| Formula | Space group | System | Method | Remark | Result |
|---|---|---|---|---|---|
| orthorhombic Ag₂AuPd₅ | Pbam | neutral silver vacancy defect (Vac_Ag), 32 atoms/cell | r2SCAN+SOC | - | mean density of states in a window of roughly ±0.4 eV centred on EF 0.878 states/eV per atom |
| monoclinic Cd₃Pb₄TeS₂Se₄ | Cm | - | r2SCAN | - | electron band mass 0.40 mₑ |
| trigonal Zn₂HgSe₂Te | P3m1 | neutral zinc vacancy defect (Vac_Zn) (next to 1 Se and 3 Te), 24-atom host supercell, chemical potentials taken from the elemental phases | PET-OMAD-S+D3(BJ) (machine-learned potential) | - | formation enthalpy 2.02 eV |
| hexagonal Zn₆Au₆Ca | P6/mmm | neutral gold on the zinc site (Au_Zn), 39 atoms/cell | r2SCAN | - | mean density of states in a window of roughly ±0.4 eV centred on EF 0.315 states/eV per atom |
| Nb4W2Mo3 | P-3m1 | Sc substituting for Nb (14-fold site), 1 in 16 | v2-sregTM | doubtful: the average over energy may be far from the value at the Fermi level itself, and can even change the other way | mean density of states in a window of roughly ±0.4 eV centred on EF 0.694 states/eV per atom |
| trigonal Pb₂NaRbAs₂ | P3m1 | (11-20)-oriented surface, 8.5-Å-thick slab | HSE06 | - | mean NN distance 2.886 angstrom; film thickness measured between the outermost atomic centers 7.498 angstrom; shortest interatomic contact 2.672 angstrom |
| tetragonal ordered Ba₀.₇₅Ca₀.₂₅ | P4/mmm | - | PBEsol | - | mean density of states in a window of roughly ±0.4 eV centred on EF 1.501 states/eV per atom |
| trigonal Al₂TaSr₃O₉ | P-3m1 | substitutional zinc on the aluminum site (Zn_Al), substitution level 1/6 | r2SCAN+rVV10 | - | mean density of states in a window of roughly ±0.4 eV centred on EF 0.454 states/eV per atom |
| SrMg4 | I4/m | (100) surface, 10.8 Å film | vdW-DF-cx | doubtful: the cells may differ in a second way, such as a distortion that only some of them made, so their differences needn't come from the stated change | workfunction 1.76 eV |
| monoclinic ordered Mg₀.₅Hg₀.₅O | C2/c | (001)-oriented surface, 5.3-Å-thick slab | HSE06 | - | E_vac − E_VBM 6.67 eV |
| orthorhombic IrTi₂Zr | Ama2 | - | HSE06 | - | mean density of states in a window of roughly ±0.4 eV centred on EF 0.949 states/eV per atom |
| orthorhombic In₅ZnLa₆ | Cmmm | - | SOGGA | - | mean density of states in a window of roughly ±0.4 eV centred on EF 0.803 states/eV per atom |
| hexagonal Bi₂PdCa₆ | P-62m | (10-10)-oriented surface, 21.7-Å-thick slab | r2SCAN | - | mean NN distance 3.177 angstrom; film thickness measured between the outermost atomic centers 20.16 angstrom; shortest interatomic contact 3.009 angstrom |
| Sn6PbGeSi4 | C222 | - | PBEsol | doubtful: it relaxed to a cell whose proportions differ from the given one's by over 8% | atomic volume 28.8 Å^3/atom |
| cubic TiCaF₆ | Fm-3m | (001)-oriented surface, 12.3-Å-thick slab | r2SCAN | - | electron affinity 4.65 eV |
| trigonal Pd₃MnMg₂ | P-3m1 | (10-10)-oriented surface, 3.8-Å-thick slab | PBEsol+DMFT | not the ground state | largest persistent d-electron local moment in the paramagnet 4.046 Bohr magnetons; largest instantaneous d-shell magnetic moment 4.102 Bohr magnetons |
| tetragonal Ga₂Y₄N | I4/mmm | (001)-oriented surface, 14.8-Å-thick slab | HSE06 | doubtful: it includes the strain energy of another functional's geometry | surface energy 0.73 J m⁻² |
| tetragonal Al₂RaTe₄ | I422 | substitutional cesium on the radium site (Cs_Ra), substitution level 1/4 | r2SCAN+rVV10 | - | theoretical widest DOS gap near the Fermi level EF 2.055 eV; theoretical energy gap between occupied and unoccupied states 0.000 eV |
| BiSr₂I | - | thin film exposing the (11-20) face, ~10 Å thick, indexed on the ordered crystal's axes, outermost Bi replaced by As | r2SCAN | - | theoretical band gap Eg 1.42 eV |
| Ti4Fe | I4/m | - | MACE-MPA-0 (machine-learned potential) | - | atomic volume 15.3 Å^3/atom |
| tetragonal ZrHf₃Pb₂Ba₂O₁₂ | P-4m2 | - | MS1 | - | theoretical band gap Eg 3.26 eV |
| tetragonal Ni₄SrP₂ | P4₂/mnm | (001)-oriented surface, 5.2-Å-thick slab | HSE06 | doubtful: it includes the strain energy of another functional's geometry | surface energy 1.22 J m⁻² |
| KGaPo2 | I4/mcm | (101) surface, 8.2 Å film | r2SCAN | - | electron affinity 3.36 eV |
| orthorhombic Au₂TlRbI₄ | I222 | (010)-oriented surface, 4.3-Å-thick slab | SCAN+rVV10 | - | electron affinity 2.81 eV |
| trigonal PtBa₆Sb₂ | P31m | - | LDA | - | mean density of states in a window of roughly ±0.4 eV centred on EF 0.851 states/eV per atom |
| rhombohedral Zr₅S₈ | R-3m | substitutional tellurium on the sulfur site (Te_S) (4-fold site), substitution level 1/32 | r2SCAN | doubtful: the cells may differ in a second way, such as a distortion that only some of them made, so their differences needn't come from the stated change | substitution energy 1.74 eV |
| trigonal Mo₄W₃Nb₂ | P-3m1 | - | vdW-DF3-opt2 | - | mean density of states in a window of roughly ±0.2 eV centred on EF 0.506 states/eV per atom |
| Si5C | P2/m | Sb substituting for Si (site 3 of 5), 1 in 20 | rVV10 | doubtful: it includes the strain energy of another functional's geometry | substitution energy 1.13 eV |
| monoclinic VNb₂Se₄ | C2/m | (010)-oriented surface, 5.2-Å-thick slab | r2SCAN | not the ground state; doubtful | mean NN distance 2.486 angstrom; film thickness measured between the outermost atomic centers 4.276 angstrom; shortest interatomic contact 2.215 angstrom |
| monoclinic Al₂KCsTe₄ | C2 | - | r2SCAN | - | bulk modulus K 12 GPa |
| CaFeO2 | P4/mmm | - | EV93 | - | mean density of states in a window of roughly ±0.4 eV centred on EF 0.655 states/eV per atom; spin polarization near the Fermi level -99.75 %; maximum local spin moment 3.618 Bohr magnetons |
| Ge₂Si₁₀H₃ | - | two-dimensional structure, H → Br in the outermost H layer | PBEsol | - | mean NN distance 2.311 angstrom; geometric thickness (center to center of the outermost atoms) 14.93 angstrom; nearest-neighbour separation between a substitutional atom and the host film 2.218 angstrom |